Relaxed structures from a DFT study of Cd on Si's site at the Frank partial of interstitial type in Si (Fd-3m)

They can include metastable forms and reference structures, such as a clean host or a free molecule. Learned potentials proposed many of the starting structures, and made any amorphous part.

The defect in the dipole's cell (CdSi623, charge +2), relaxed in r2SCAN:
624
Lattice="20.0514 -20.3168 -0.0005 20.2121 20.3168 -0.0013 0 0 15.3992" pbc="T T T"
Si 25.354 -12.403 0.019
Si 25.366 -10.061 0.049
Si 18.646 -9.76 0.018
Si 14.12 -9.159 0.007
Si 20.896 -9.012 0.035
Si 14.142 -6.768 0.043
Si 27.843 2.91 0.041
Si 25.563 6.802 0.033
Si 18.8 9.015 0.034
Si 25.579 9.193 0
Si 21.047 9.769 0.013
Si 14.33 12.389 0.023
Si 27.655 -9.546 0.086
Si 27.651 -7.168 0.091
Si 20.925 -6.66 0.068
Si 29.935 -6.651 0.074
Si 23.204 -5.975 0.083
Si 16.377 -5.897 0.064
Si 29.946 -4.288 0.094
Si 23.26 -3.595 0.114
Si 16.395 -3.517 0.111
Si 25.547 -2.883 0.131
Si 11.807 -2.814 0.118
Si 18.676 -2.738 0.116
Si 25.438 -0.442 0.14
Si 21.051 2.749 0.113
Si 23.328 3.534 0.1
Si 16.461 3.596 0.129
Si 23.334 5.915 0.055
Si 16.5 5.972 0.091
Si 9.775 6.548 0.124
Si 18.779 6.663 0.069
Si 12.046 7.12 0.109
Si 12.039 9.501 0.089
Si 14.324 10.042 0.054
Si 18.735 -0.366 0.181
Si 21.016 0.376 0.174
Si 27.59 0.471 0.208
Si 14.173 2.885 0.159
Si 9.76 4.149 0.173
Si 14.187 0.467 0.271
Si 11.923 -0.3 0.423
Si 8.293 -1.341 1.471
Si 6.005 -1.136 1.598
Si 31.188 1.312 1.583
Si 5.951 1.127 1.665
Si 33.511 1.138 1.697
Si 3.839 1.956 1.746
Si 22.066 18.349 1.738
Si 19.725 -19.148 1.765
Si 6.381 -4.762 1.842
Si 8.502 -3.635 1.841
Si 35.724 -1.936 1.792
Si 33.579 -1.124 1.762
Si 37.788 1.975 1.75
Si 31.145 3.652 1.847
Si 33.279 4.782 1.849
Si 22.121 16.009 1.838
Si 19.914 19.157 1.762
Si 24.112 -16.059 1.877
Si 17.548 -15.999 1.85
Si 19.744 -15.206 1.865
Si 26.437 -13.255 1.944
Si 13.07 -13.202 1.877
Si 19.744 -12.875 1.903
Si 15.257 -12.23 1.895
Si 21.98 -12.152 1.921
Si 15.275 -9.871 1.929
Si 10.811 -9.563 1.894
Si 17.504 -9.015 1.947
Si 10.861 -7.184 1.89
Si 33.311 -4.739 1.907
Si 35.604 -4.251 1.879
Si 6.36 4.735 1.903
Si 28.841 7.233 1.888
Si 22.196 9.032 1.94
Si 28.887 9.611 1.892
Si 24.42 9.898 1.921
Si 17.701 12.147 1.92
Si 24.427 12.254 1.886
Si 19.936 12.88 1.897
Si 13.245 13.246 1.949
Si 26.61 13.229 1.866
Si 19.925 15.212 1.858
Si 28.737 -10.455 2.019
Si 22.002 -9.818 1.957
Si 24.277 -9.203 1.977
Si 30.997 -7.528 2.023
Si 24.299 -6.844 2.001
Si 17.529 -6.653 1.984
Si 26.576 -6.245 2.017
Si 12.985 -6.027 1.97
Si 19.793 -5.878 1.998
Si 26.662 -3.855 2.027
Si 12.977 -3.593 2.033
Si 19.836 -3.513 2.035
Si 22.13 -2.784 2.045
Si 15.24 -2.737 2.043
Cd 28.678 -0.904 2.008
Si 24.5 2.753 2.03
Si 19.896 3.526 2.034
Si 26.752 3.631 2.019
Si 19.922 5.89 1.996
Si 26.725 6.067 1.965
Si 13.112 6.192 2.039
Si 22.183 6.67 1.976
Si 15.393 6.816 2.013
Si 8.696 7.481 2.035
Si 15.41 9.18 1.981
Si 17.686 9.811 1.956
Si 10.96 10.413 2.019
Si 28.987 -3.403 2.055
Si 22.186 -0.408 2.108
Si 17.589 0.418 2.111
Si 24.477 0.352 2.132
Si 17.608 2.794 2.056
Si 10.794 3.146 2.133
Si 13.077 3.787 2.075
Si 15.319 -0.343 2.169
Si 10.881 0.71 2.423
Si 8.825 -0.074 3.334
Si 5.021 -1.922 3.544
Si 30.647 0.215 3.608
Si 7.152 1.591 3.583
Si 34.615 1.941 3.578
Si 20.744 -18.343 3.691
Si 32.334 -1.559 3.689
Si 2.862 -1.157 3.651
Si 36.804 -1.147 3.679
Si 2.832 1.157 3.671
Si 36.773 1.17 3.661
Si 18.895 18.35 3.687
Si 20.821 -16 3.784
Si 23.042 -15.264 3.805
Si 16.453 -15.228 3.778
Si 23.072 -12.95 3.844
Si 16.426 -12.903 3.816
Si 18.641 -12.095 3.831
Si 11.962 -10.21 3.823
Si 9.711 -6.534 3.805
Si 5.176 -4.212 3.756
Si 9.731 -4.143 3.789
Si 32.236 -3.884 3.841
Si 7.439 3.879 3.825
Si 29.999 4.237 3.813
Si 34.491 4.237 3.766
Si 29.996 6.612 3.814
Si 32.132 7.746 3.808
Si 25.58 9.195 3.849
Si 27.74 10.263 3.818
Si 21.048 12.111 3.824
Si 27.786 12.628 3.796
Si 16.61 12.949 3.841
Si 23.259 12.925 3.806
Si 23.218 15.247 3.768
Si 16.629 15.265 3.802
Si 18.847 16.007 3.778
Si 25.355 -12.401 3.871
Si 25.368 -10.057 3.902
Si 18.653 -9.753 3.868
Si 27.656 -9.539 3.941
Si 14.124 -9.154 3.857
Si 20.904 -9.004 3.885
Si 27.651 -7.158 3.949
Si 14.144 -6.764 3.892
Si 20.94 -6.649 3.918
Si 23.225 -5.964 3.93
Si 16.38 -5.894 3.912
Si 23.336 3.533 3.943
Si 23.337 5.915 3.903
Si 16.5 5.972 3.94
Si 18.779 6.664 3.917
Si 25.565 6.805 3.884
Si 18.8 9.015 3.883
Si 12.038 9.502 3.944
Si 21.047 9.769 3.862
Si 14.323 10.042 3.904
Si 14.33 12.388 3.872
Si 29.929 -6.626 3.983
Si 29.942 -4.252 4.019
Si 23.299 -3.58 3.955
Si 16.399 -3.516 3.959
Si 25.615 -2.9 3.96
Si 11.806 -2.814 3.968
Si 18.681 -2.737 3.963
Si 25.798 -0.472 4.004
Si 18.741 -0.366 4.024
Si 21.026 0.377 4.011
Si 21.058 2.749 3.958
Si 14.173 2.886 4.009
Si 27.958 2.934 3.983
Si 16.461 3.597 3.977
Si 9.758 4.15 4.024
Si 9.774 6.548 3.976
Si 12.045 7.121 3.961
Si 14.186 0.467 4.12
Si 11.921 -0.299 4.273
Si 28.202 0.471 4.338
Si 8.289 -1.341 5.321
Si 6.001 -1.136 5.447
Si 33.683 -1.117 5.536
Si 5.947 1.128 5.513
Si 33.723 1.149 5.518
Si 31.461 1.45 5.466
Si 19.726 -19.146 5.612
Si 35.799 -1.953 5.6
Si 3.835 1.956 5.595
Si 37.789 1.98 5.596
Si 22.064 18.352 5.585
Si 19.912 19.158 5.607
Si 24.111 -16.06 5.727
Si 17.55 -15.994 5.697
Si 19.747 -15.202 5.713
Si 13.092 -13.176 5.733
Si 15.274 -12.215 5.747
Si 10.812 -9.561 5.747
Si 10.861 -7.183 5.741
Si 6.38 -4.761 5.691
Si 35.619 -4.258 5.728
Si 8.501 -3.635 5.69
Si 31.206 3.736 5.734
Si 33.328 4.819 5.713
Si 28.839 7.242 5.748
Si 28.887 9.618 5.747
Si 24.427 12.254 5.735
Si 19.935 12.881 5.745
Si 26.61 13.23 5.716
Si 19.926 15.213 5.706
Si 22.12 16.011 5.685
Si 26.438 -13.255 5.795
Si 19.75 -12.87 5.752
Si 21.986 -12.143 5.771
Si 15.283 -9.859 5.78
Si 22.012 -9.806 5.807
Si 24.289 -9.182 5.828
Si 17.511 -9.008 5.797
Si 17.534 -6.646 5.833
Si 12.986 -6.027 5.82
Si 19.799 -5.873 5.845
Si 33.324 -4.74 5.761
Si 6.359 4.735 5.753
Si 19.923 5.889 5.843
Si 26.72 6.084 5.82
Si 22.183 6.669 5.823
Si 22.196 9.032 5.789
Si 15.41 9.18 5.83
Si 17.685 9.812 5.804
Si 24.42 9.898 5.77
Si 17.702 12.148 5.768
Si 13.25 13.245 5.798
Si 28.739 -10.453 5.871
Si 31.004 -7.535 5.891
Si 24.318 -6.817 5.856
Si 26.602 -6.208 5.878
Si 26.651 -3.797 5.908
Si 12.977 -3.593 5.882
Si 19.846 -3.508 5.878
Si 22.145 -2.782 5.881
Si 15.24 -2.737 5.89
Si 22.234 -0.406 5.904
Si 24.555 0.351 5.917
Si 17.609 2.793 5.902
Si 24.508 2.755 5.865
Si 19.898 3.526 5.877
Si 26.743 3.656 5.884
Si 13.075 3.787 5.924
Si 13.111 6.193 5.889
Si 15.391 6.816 5.862
Si 8.695 7.483 5.886
Si 10.963 10.409 5.879
Si 28.926 -3.154 5.959
Si 15.321 -0.344 6.014
Si 17.592 0.418 5.952
Si 10.793 3.146 5.982
Si 10.875 0.71 6.272
Si 28.882 -0.697 6.351
Si 8.818 -0.073 7.185
Si 30.901 0.106 7.273
Si 5.018 -1.921 7.394
Si 7.144 1.591 7.434
Si 20.742 -18.342 7.542
Si 32.55 -1.577 7.493
Si 2.859 -1.157 7.502
Si 36.809 -1.147 7.525
Si 2.83 1.157 7.522
Si 36.814 1.17 7.53
Si 34.671 1.949 7.463
Si 18.9 18.35 7.537
Si 20.822 -15.999 7.634
Si 16.471 -15.222 7.633
Si 5.176 -4.211 7.606
Si 9.73 -4.143 7.639
Si 34.515 4.243 7.629
Si 27.784 12.631 7.648
Si 23.218 15.249 7.616
Si 18.854 16.007 7.629
Si 23.042 -15.262 7.654
Si 16.434 -12.899 7.669
Si 23.075 -12.947 7.693
Si 25.357 -12.394 7.719
Si 18.646 -12.094 7.682
Si 11.96 -10.216 7.675
Si 18.654 -9.753 7.719
Si 14.123 -9.156 7.707
Si 20.903 -9.005 7.735
Si 14.144 -6.765 7.742
Si 9.71 -6.533 7.655
Si 32.254 -3.871 7.682
Si 7.438 3.877 7.675
Si 29.962 4.207 7.667
Si 23.336 5.912 7.748
Si 29.984 6.593 7.669
Si 25.559 6.81 7.737
Si 32.125 7.737 7.659
Si 18.8 9.015 7.73
Si 25.577 9.2 7.701
Si 21.046 9.771 7.708
Si 27.737 10.267 7.67
Si 21.048 12.112 7.672
Si 14.334 12.388 7.721
Si 16.614 12.948 7.692
Si 23.257 12.929 7.653
Si 16.638 15.264 7.655
Si 25.374 -10.049 7.751
Si 27.662 -9.527 7.791
Si 27.659 -7.142 7.803
Si 20.933 -6.654 7.768
Si 29.926 -6.567 7.814
Si 23.213 -5.968 7.783
Si 16.38 -5.894 7.761
Si 23.264 -3.59 7.815
Si 16.4 -3.515 7.806
Si 25.551 -2.884 7.836
Si 11.806 -2.814 7.816
Si 18.683 -2.737 7.805
Si 21.051 0.375 7.831
Si 21.057 2.748 7.801
Si 27.903 2.854 7.816
Si 23.334 3.527 7.786
Si 16.459 3.596 7.823
Si 16.5 5.971 7.787
Si 9.775 6.548 7.825
Si 18.777 6.664 7.764
Si 12.045 7.119 7.813
Si 12.041 9.5 7.798
Si 14.325 10.042 7.755
Si 29.941 -4.162 7.86
Si 25.554 -0.458 7.938
Si 18.756 -0.366 7.854
Si 14.172 2.883 7.855
Si 9.757 4.149 7.874
Si 14.182 0.465 7.964
Si 11.919 -0.301 8.119
Si 27.797 0.327 8.144
Si 8.284 -1.34 9.172
Si 31.398 1.375 9.242
Si 5.995 -1.136 9.3
Si 33.74 -1.108 9.42
Si 5.94 1.127 9.367
Si 33.68 1.156 9.36
Si 22.064 18.351 9.438
Si 19.74 -19.147 9.473
Si 6.378 -4.758 9.542
Si 8.501 -3.634 9.541
Si 35.841 -1.952 9.468
Si 3.827 1.955 9.45
Si 37.808 1.98 9.466
Si 22.124 16.01 9.537
Si 19.912 19.158 9.462
Si 24.109 -16.06 9.577
Si 17.558 -15.993 9.553
Si 19.753 -15.202 9.566
Si 26.438 -13.253 9.644
Si 13.085 -13.193 9.581
Si 19.752 -12.87 9.604
Si 15.267 -12.224 9.597
Si 21.988 -12.143 9.621
Si 15.278 -9.867 9.63
Si 10.81 -9.563 9.596
Si 17.506 -9.014 9.646
Si 10.861 -7.184 9.59
Si 33.326 -4.739 9.606
Si 35.623 -4.255 9.578
Si 31.191 3.677 9.56
Si 6.358 4.736 9.602
Si 33.31 4.797 9.558
Si 28.832 7.238 9.597
Si 22.192 9.034 9.635
Si 28.885 9.615 9.596
Si 24.413 9.908 9.616
Si 17.706 12.145 9.618
Si 24.423 12.262 9.584
Si 19.938 12.88 9.595
Si 13.254 13.248 9.646
Si 26.607 13.234 9.567
Si 19.931 15.212 9.558
Si 28.74 -10.449 9.719
Si 22.011 -9.807 9.657
Si 24.288 -9.183 9.677
Si 31 -7.501 9.726
Si 24.312 -6.819 9.707
Si 17.527 -6.653 9.683
Si 26.593 -6.204 9.727
Si 12.985 -6.028 9.669
Si 19.789 -5.88 9.696
Si 12.977 -3.594 9.73
Si 19.825 -3.517 9.731
Si 22.112 -2.787 9.74
Si 15.24 -2.738 9.738
Si 17.604 2.793 9.747
Si 24.473 2.755 9.726
Si 19.89 3.525 9.721
Si 26.726 3.63 9.722
Si 19.918 5.89 9.689
Si 26.715 6.069 9.663
Si 13.114 6.185 9.736
Si 22.177 6.67 9.667
Si 15.394 6.813 9.711
Si 8.696 7.486 9.734
Si 15.414 9.177 9.679
Si 17.689 9.809 9.655
Si 10.959 10.43 9.719
Si 26.629 -3.795 9.757
Si 28.907 -3.15 9.817
Si 22.137 -0.409 9.788
Si 17.588 0.417 9.785
Si 24.399 0.356 9.824
Si 10.795 3.144 9.831
Si 13.078 3.782 9.773
Si 15.319 -0.345 9.854
Si 28.819 -0.707 10.11
Si 10.881 0.708 10.121
Si 8.824 -0.074 11.033
Si 30.844 0.086 11.083
Si 5.011 -1.921 11.249
Si 32.517 -1.582 11.324
Si 7.15 1.591 11.28
Si 34.638 1.941 11.31
Si 20.734 -18.345 11.41
Si 2.85 -1.159 11.36
Si 36.825 -1.145 11.397
Si 2.824 1.156 11.382
Si 36.791 1.17 11.38
Si 18.911 18.35 11.4
Si 20.822 -16.001 11.488
Si 23.042 -15.264 11.505
Si 16.462 -15.227 11.482
Si 16.429 -12.904 11.518
Si 23.073 -12.948 11.544
Si 18.642 -12.098 11.531
Si 11.958 -10.222 11.523
Si 9.711 -6.532 11.504
Si 5.175 -4.21 11.459
Si 9.732 -4.142 11.488
Si 32.248 -3.878 11.526
Si 7.439 3.877 11.522
Si 29.956 4.184 11.497
Si 34.505 4.236 11.477
Si 29.985 6.576 11.508
Si 32.121 7.73 11.505
Si 25.571 9.208 11.541
Si 27.735 10.269 11.517
Si 21.048 12.111 11.525
Si 27.784 12.632 11.496
Si 16.617 12.946 11.541
Si 23.258 12.927 11.508
Si 23.217 15.249 11.471
Si 16.641 15.262 11.502
Si 18.856 16.006 11.479
Si 25.356 -12.396 11.569
Si 25.372 -10.051 11.601
Si 18.649 -9.757 11.568
Si 27.661 -9.529 11.639
Si 14.119 -9.16 11.556
Si 20.898 -9.01 11.584
Si 27.655 -7.144 11.649
Si 14.14 -6.769 11.592
Si 20.925 -6.659 11.618
Si 23.204 -5.973 11.633
Si 16.374 -5.899 11.611
Si 23.304 3.542 11.635
Si 23.322 5.922 11.597
Si 16.502 5.97 11.639
Si 18.78 6.662 11.616
Si 25.546 6.822 11.57
Si 18.8 9.014 11.583
Si 12.042 9.495 11.631
Si 21.047 9.769 11.561
Si 14.327 10.039 11.601
Si 14.337 12.385 11.568
Si 29.922 -6.566 11.663
Si 29.931 -4.159 11.713
Si 23.247 -3.596 11.664
Si 16.391 -3.52 11.658
Si 25.531 -2.886 11.685
Si 11.809 -2.814 11.666
Si 18.668 -2.74 11.66
Si 18.702 -0.368 11.71
Si 20.963 0.378 11.69
Si 21.032 2.751 11.652
Si 27.888 2.843 11.654
Si 14.175 2.883 11.707
Si 16.463 3.594 11.675
Si 9.758 4.148 11.722
Si 9.775 6.546 11.672
Si 12.047 7.115 11.654
Si 25.512 -0.461 11.778
Si 14.193 0.465 11.816
Si 27.772 0.308 11.935
Si 11.927 -0.3 11.969
Si 8.29 -1.341 13.019
Si 6.002 -1.136 13.147
Si 31.35 1.355 13.078
Si 5.951 1.127 13.215
Si 33.635 1.146 13.205
Si 19.705 -19.147 13.334
Si 35.808 -1.951 13.316
Si 33.696 -1.119 13.269
Si 3.84 1.955 13.297
Si 37.761 1.973 13.332
Si 22.054 18.352 13.3
Si 19.898 19.157 13.332
Si 24.112 -16.06 13.427
Si 17.547 -15.999 13.405
Si 19.745 -15.206 13.416
Si 13.079 -13.199 13.428
Si 15.262 -12.228 13.445
Si 10.809 -9.564 13.443
Si 10.86 -7.185 13.439
Si 6.38 -4.76 13.392
Si 33.33 -4.748 13.447
Si 35.623 -4.259 13.423
Si 8.503 -3.635 13.39
Si 31.18 3.664 13.397
Si 33.3 4.789 13.405
Si 28.831 7.234 13.434
Si 28.885 9.612 13.44
Si 24.426 12.254 13.436
Si 19.936 12.881 13.448
Si 26.609 13.231 13.417
Si 19.925 15.213 13.411
Si 22.119 16.011 13.39
Si 26.437 -13.257 13.492
Si 19.746 -12.874 13.454
Si 21.982 -12.148 13.471
Si 15.275 -9.871 13.479
Si 22.006 -9.812 13.507
Si 24.283 -9.189 13.526
Si 17.502 -9.017 13.496
Si 31.008 -7.548 13.548
Si 17.522 -6.656 13.533
Si 12.985 -6.029 13.52
Si 19.783 -5.884 13.546
Si 26.691 3.673 13.529
Si 6.36 4.734 13.452
Si 19.921 5.889 13.546
Si 26.7 6.092 13.489
Si 22.18 6.67 13.526
Si 22.195 9.032 13.49
Si 15.412 9.179 13.53
Si 17.687 9.811 13.506
Si 24.419 9.898 13.471
Si 17.702 12.148 13.471
Si 13.255 13.239 13.49
Si 28.739 -10.458 13.564
Si 24.306 -6.826 13.555
Si 26.587 -6.215 13.575
Si 26.617 -3.806 13.599
Si 12.976 -3.594 13.583
Si 19.819 -3.521 13.583
Si 22.104 -2.791 13.592
Si 15.239 -2.738 13.592
Si 22.082 -0.413 13.614
Si 24.315 0.36 13.629
Si 17.605 2.793 13.605
Si 24.45 2.76 13.561
Si 19.893 3.525 13.583
Si 13.078 3.786 13.623
Si 13.113 6.191 13.586
Si 15.394 6.815 13.562
Si 8.696 7.479 13.582
Si 10.965 10.399 13.554
Si 28.888 -3.157 13.669
Si 15.319 -0.344 13.718
Si 17.587 0.418 13.66
Si 10.795 3.145 13.681
Si 28.759 -0.688 13.931
Si 10.884 0.708 13.97
Si 8.827 -0.075 14.882
Si 30.782 0.067 14.929
Si 5.024 -1.922 15.095
Si 7.154 1.591 15.132
Si 20.746 -18.344 15.246
Si 32.465 -1.594 15.176
Si 2.866 -1.158 15.205
Si 2.834 1.157 15.223
Si 36.722 1.166 15.247
Si 34.546 1.92 15.191
Si 20.821 -16.001 15.336
Si 16.449 -15.235 15.332
Si 5.176 -4.212 15.307
Si 9.731 -4.143 15.338
Si 36.763 -1.151 15.265
Si 29.948 4.19 15.329
Si 34.487 4.224 15.327
Si 27.785 12.627 15.346
Si 23.218 15.247 15.319
Si 18.846 16.008 15.332
Si 18.866 18.353 15.261
Si 23.041 -15.265 15.354
Si 23.07 -12.951 15.393
Si 16.421 -12.91 15.368
Si 18.635 -12.102 15.381
Si 11.958 -10.219 15.371
Si 9.71 -6.534 15.354
Si 32.243 -3.902 15.362
Si 7.441 3.879 15.373
Si 29.984 6.58 15.35
Si 32.118 7.733 15.351
Si 27.738 10.263 15.366
Si 21.048 12.11 15.375
Si 23.259 12.925 15.357
Si 16.61 12.95 15.394
Si 16.629 15.268 15.358
